Calculated properties

formula & space group & case & functional & remark & result \\
\hline
Co4Fe3Mn & Im-3m, No. 229 & - & MEAM (force field) & - & cell volume per atom 12 Å3/atom \\
Cu3GeS4 & I-42m & - & r2SCAN+SOC & - & formation energy per atom -0.4 eV atom⁻¹ \\
CoPdSn4 & P4/mmm, No. 123 & - & PBEsol & - & min. optical phonon freq. at Γ (imag. as negative) 74.47 cm⁻¹ \\
BiLaNi & F-43m, No. 216 & +2.4% shear strain between [001] and [110] & r2SCAN & - & min. optical phonon freq. at Γ (imag. as negative) 99.66 cm⁻¹ \\
CdHg3Te4 & P-4m2, No. 115 & - & revTPSS & - & cell volume per atom 36 Å3/atom \\
Ge2Ru & C2/m, No. 12 & at 15 GPa & r2SCAN & - & cell volume per atom 14 Å3/atom \\
Heusler HfPd2Sn & - & - & PBEsol & - & min. optical phonon freq. at Γ (imag. as negative) 90.50 cm⁻¹ \\
NbPt3 & Pm-3m & - & PBEsol+DMFT & - & maximum long-time d-shell magnetic moment in the paramagnetic phase 0.371 μ_B; largest unscreened (instantaneous) d-shell local moment 1.744 μ_B; quasiparticle mass enhancement factor m*/mb 1.170 \\
CaNiSi2 & R3m, No. 160 & - & HSE06 & - & DOS within ~0.2 eV of EF 0.223 states/eV per atom; avg. Fermi velocity vF 6.731 10⁵ m/s \\
CdMgTe4Zn2 & P-4m2, No. 115 & - & r2SCAN & - & mh* (harmonic average over directions) 0.294 mₑ \\
AsGa4N3 & P3m1, No. 156 & - & GFN1-xTB (tight binding) & without LO-TO splitting & highest Γ-point phonon frequency 460 cm⁻¹ \\
Se4Sn2Te2Ti & C2/m, No. 12 & at 1.5 GPa & HISS & - & calculated energy band gap 0.0 eV \\